LaPdSb [P63/mmc] (r2SCAN structure) was studied in r2SCAN + Boltzmann transport with a constant mean free path (remark: this method missed its lab check; without dispersion, so weakly bound layers or chains may lie too far apart; its Fermi surface is small, so slight doping could change this greatly; the bands' parts of the mean Hall coefficient nearly cancel, so unequal scattering could change even its sign; so anisotropic that a polycrystal's value can lie far from the mean), where its ordinary R<sub>H</sub> at 295 K (H ∥ a, low-field limit, negative if electron-like) equals 15.8 ×10⁻¹⁰ m³/C, its ordinary weak-field Hall coefficient at 295 K with the field along the c axis (negative for electron-like carriers) equals 6.40 ×10⁻¹⁰ m³/C and its ordinary Hall coefficient R<sub>0</sub> in the weak-field limit at 295 K, averaged over directions (negative for electron-like carriers) equals 12.7 ×10⁻¹⁰ m³/C.
Within LAK + Boltzmann transport with a constant relaxation time, MnP-type MoAs (r2SCAN structure, axes b < a < c) (remark: the same calculation in r2SCAN missed its lab check on Hall coefficients for a constant mean free path) is found to have an ordinary R<sub>H</sub> at 295 K (H ∥ a, low-field limit, negative if electron-like) of -2.79 ×10⁻¹⁰ m³/C, a weak-field ordinary Hall coefficient at 295 K with the magnetic field along the b axis of -5.47 ×10⁻¹⁰ m³/C, an ordinary weak-field Hall coefficient at 295 K with the field along the c axis (negative for electron-like carriers) of 3.14 ×10⁻¹⁰ m³/C and an ordinary Hall coefficient R<sub>0</sub> in the weak-field limit at 295 K, averaged over directions (negative for electron-like carriers) of -1.71 ×10⁻¹⁰ m³/C.
Mg<sub>5</sub>In<sub>2</sub> [Ibam] (r2SCAN structure, axes c < a < b) was studied in r2SCAN + Boltzmann transport with a constant mean free path (remark: this method missed its lab check; the bands' parts of the mean Hall coefficient nearly cancel, so unequal scattering could change even its sign), where its ordinary R<sub>H</sub> at 295 K (H ∥ a, low-field limit, negative if electron-like) equals -1.40 ×10⁻¹⁰ m³/C, its weak-field ordinary Hall coefficient at 295 K with the magnetic field along the b axis equals -0.563 ×10⁻¹⁰ m³/C, its ordinary weak-field Hall coefficient at 295 K with the field along the c axis (negative for electron-like carriers) equals 0.937 ×10⁻¹⁰ m³/C and its ordinary Hall coefficient R<sub>0</sub> in the weak-field limit at 295 K, averaged over directions (negative for electron-like carriers) equals -0.342 ×10⁻¹⁰ m³/C.
Within LAK + Boltzmann transport with a constant relaxation time, Nb<sub>5</sub>B<sub>6</sub> [Cmmm] (r2SCAN structure, axes a < c < b) (remark: the same calculation in r2SCAN missed its lab check on Hall coefficients for a constant mean free path) is found to have an ordinary R<sub>H</sub> at 295 K (H ∥ a, low-field limit, negative if electron-like) of -6.27 ×10⁻¹⁰ m³/C, a weak-field ordinary Hall coefficient at 295 K with the magnetic field along the b axis of -2.49 ×10⁻¹⁰ m³/C, an ordinary weak-field Hall coefficient at 295 K with the field along the c axis (negative for electron-like carriers) of -0.969 ×10⁻¹⁰ m³/C and an ordinary Hall coefficient R<sub>0</sub> in the weak-field limit at 295 K, averaged over directions (negative for electron-like carriers) of -3.24 ×10⁻¹⁰ m³/C.